Simulation summary

An O atom (neighbours Ga at 1.86 Å (which has 5 O), Ga at 1.86 Å (3 O), Ga at 2.16 Å (5 O); 3.13 Å from the defect) at an O vacancy (charge 0; the missing O was bonded to 1 In and 2 Ga; nearest metals Ga at 1.4 Å, Ga at 1.5 Å, In at 2.3 Å, In at 3.3 Å and In at 3.7 Å) in amorphous InGaZnO$_4$ quenched at 270 K/ps was studied in r2SCAN with half a core hole (remark: such values missed their lab check; a learned potential made the glass; includes a lasting rearrangement of the glass), where its shift of the onset of the O K-edge absorption (relative to the same atom without the defect) equals -0.24 eV and its shift of the centroid of the O K-edge absorption (relative to the same atom without the defect) equals 0.05 eV. Within LAK with a full core hole on r2SCAN geometries, an O atom (neighbours Zn at 2.04 Å (which has 4 O), In at 2.07 Å (5 O), In at 2.16 Å (6 O), In at 2.52 Å (6 O); 2.38 Å from the defect) at an O vacancy (charge +2; the missing O was bonded to 4 In; nearest metals In at 2.4 Å, In at 2.4 Å, In at 2.5 Å, In at 2.6 Å and Zn at 3.7 Å) in non-crystalline In-Zn oxide of metal composition In:Zn = 5:1 (remark: such values missed their lab check; a learned potential made the glass) is found to have a shift of the onset of the O K-edge absorption (relative to the same atom without the defect) of -0.60 eV and a shift of the centroid of the O K-edge absorption (relative to the same atom without the defect) of -0.17 eV. Within r2SCAN with half a core hole, an O atom (of a hydroxyl; neighbours Ga at 1.99 Å (which has 5 O), Ga at 2.01 Å (6 O), In at 2.31 Å (6 O); H at 1.022 Å; 1.02 Å from the defect) at interstitial H (charge +1; as a hydroxyl; nearest metals Ga at 2.4 Å, Ga at 2.4 Å, Ga at 2.4 Å, In at 2.8 Å and In at 2.9 Å) in non-crystalline In-Ga oxide of metal composition In:Ga = 2:1 (remark: such values missed their lab check; a learned potential made the glass) is found to have a shift of the onset of the O K-edge absorption (relative to the same atom without the defect) of 1.47 eV and a shift of the centroid of the O K-edge absorption (relative to the same atom without the defect) of 1.34 eV. Within r2SCAN with half a core hole, an O atom (neighbours Ga at 1.86 Å (which has 4 O), Ga at 1.87 Å (4 O), Ga at 1.92 Å (4 O); 2.07 Å from the defect) at an O vacancy (charge +2; the missing O was bonded to 3 Ga; nearest metals Ga at 2.1 Å, Ga at 2.2 Å, Ga at 3.0 Å, Ga at 3.1 Å and Ga at 3.3 Å) in amorphous Ga2O3 (remark: such values missed their lab check; a learned potential made the glass) is found to have a shift of the onset of the O K-edge absorption (relative to the same atom without the defect) of 0.48 eV and a shift of the centroid of the O K-edge absorption (relative to the same atom without the defect) of -0.24 eV. Within LAK with a full core hole on r2SCAN geometries, the O atom (of those within 4 Å) whose 1s level changes most at an O vacancy (charge 0) in amorphous In-Ga-Zn oxide (In:Ga:Zn = 1:3:6) (remark: such values missed their lab check; a learned potential made the glass; some sites may ionize in a larger cell; some sites include a lasting rearrangement of the glass) is found to have a shift of the onset of the O K-edge absorption (relative to the same atom without the defect, mean over 33 sites) of -0.28 eV, a shift of the onset of the O K-edge absorption (relative to the same atom without the defect, lowest of 33 sites) of -0.90 eV, a shift of the onset of the O K-edge absorption (relative to the same atom without the defect, highest of 33 sites) of 0.39 eV, a scatter (1σ) of the shift of the onset of the O K-edge absorption (over 33 sites) of 0.28 eV and a shift of the onset of the O K-edge absorption (relative to the same atom without the defect, mean over the 3 sites where it's bonded to 1 Ga and 2 Zn) of -0.27 eV. Within r2SCAN with a full core hole, an O atom (neighbours In at 2.08 Å (which has 5 O), In at 2.08 Å (6 O), Zn at 2.15 Å (5 O), In at 2.50 Å (5 O); 3.76 Å from the defect) at an O vacancy (charge 0; the missing O was bonded to 3 In and 1 Ga; nearest metals In at 1.7 Å, In at 2.3 Å, Ga at 2.5 Å, Ga at 2.8 Å and In at 2.8 Å) in amorphous In-Ga-Zn oxide (In:Ga:Zn = 2:3:1) (remark: such values missed their lab check; a learned potential made the glass) is found to have a shift of the onset of the O K-edge absorption (relative to the same atom without the defect) of -1.16 eV and a shift of the centroid of the O K-edge absorption (relative to the same atom without the defect) of -0.32 eV. An O atom (neighbours Ga at 1.83 Å (which has 4 O), Ga at 1.86 Å (3 O), In at 2.21 Å (6 O); 2.3 Å from the defect) at an O vacancy (charge 0; the missing O was bonded to 3 Ga; nearest metals Ga at 1.6 Å, Ga at 1.7 Å, Ga at 2.4 Å, Ga at 2.8 Å and Ga at 3.2 Å) in amorphous In-Ga-Zn oxide (In:Ga:Zn = 1:4:1) was studied in LAK with a full core hole on r2SCAN geometries (remark: such values missed their lab check; a learned potential made the glass), where its shift of the onset of the O K-edge absorption (relative to the same atom without the defect) equals -0.18 eV and its shift of the centroid of the O K-edge absorption (relative to the same atom without the defect) equals -0.29 eV. An O atom (of a hydroxyl; neighbours Ga at 2.00 Å (which has 5 O), In at 2.22 Å (6 O), In at 2.32 Å (5 O); H at 0.991 Å; 0.99 Å from the defect) at interstitial H (charge +1; as a hydroxyl; nearest metals Ga at 2.5 Å, Ga at 2.6 Å, In at 2.8 Å, Ga at 2.8 Å and In at 2.9 Å) in non-crystalline In-Ga oxide of metal composition In:Ga = 1:5 was studied in r2SCAN with a full core hole (remark: such values missed their lab check; a learned potential made the glass), where its shift of the onset of the O K-edge absorption (relative to the same atom without the defect) equals 2.10 eV and its shift of the centroid of the O K-edge absorption (relative to the same atom without the defect) equals 1.06 eV. Within r2SCAN with a full core hole, an O atom (neighbours Ga at 1.96 Å (which has 4 O), Zn at 2.02 Å (4 O), Ga at 2.07 Å (4 O), Zn at 2.10 Å (4 O); 2.48 Å from the defect) at an O vacancy (charge +2; the missing O was bonded to 1 Ga and 3 Zn; nearest metals Ga at 2.1 Å, Zn at 2.3 Å, Zn at 2.4 Å, Zn at 2.5 Å and Zn at 3.2 Å) in amorphous Ga-Zn oxide (Ga:Zn = 1:2) (remark: such values missed their lab check; a learned potential made the glass) is found to have a shift of the onset of the O K-edge absorption (relative to the same atom without the defect) of 0.04 eV and a shift of the centroid of the O K-edge absorption (relative to the same atom without the defect) of -0.23 eV. An O atom (neighbours Ga at 1.88 Å (which has 4 O), In at 2.06 Å (5 O), In at 2.30 Å (6 O); 2.24 Å from the defect) at an O vacancy (charge +2; the missing O was bonded to 2 In and 1 Ga; nearest metals Ga at 2.0 Å, In at 2.2 Å, In at 2.5 Å, Ga at 3.3 Å and Zn at 3.6 Å) in amorphous In-Ga-Zn oxide (In:Ga:Zn = 2:1:2) was studied in r2SCAN with a full core hole (remark: such values missed their lab check; a learned potential made the glass; includes a lasting rearrangement of the glass), where its shift of the onset of the O K-edge absorption (relative to the same atom without the defect) equals -0.55 eV and its shift of the centroid of the O K-edge absorption (relative to the same atom without the defect) equals 0.17 eV. A hydroxyl's O at interstitial H (charge +1) in amorphous In-Ga-Zn oxide (In:Ga:Zn = 1:1:2) was studied in r2SCAN with a full core hole (remark: such values missed their lab check; a learned potential made the glass; some sites include a lasting rearrangement of the glass), where its shift of the onset of the O K-edge absorption (relative to the same atom without the defect, mean over the 4 sites where it's bonded to 1 Ga and 1 Zn) equals 1.88 eV, its shift of the onset of the O K-edge absorption (relative to the same atom without the defect, mean over the 7 sites where it's bonded to 2 In and 1 Zn) equals 1.86 eV, its shift of the onset of the O K-edge absorption (relative to the same atom without the defect, mean over the 3 sites where it's bonded to 1 In and 1 Ga) equals 1.89 eV, its shift of the onset of the O K-edge absorption (relative to the same atom without the defect, mean over the 3 sites where it's bonded to 1 In, 1 Ga and 1 Zn) equals 2.12 eV, its shift of the onset of the O K-edge absorption (relative to the same atom without the defect, mean over the 9 sites where it's bonded to 1 In and 2 Zn) equals 1.96 eV and its shift of the onset of the O K-edge absorption (relative to the same atom without the defect, mean over the 3 sites where it's bonded to 3 Zn) equals 1.54 eV.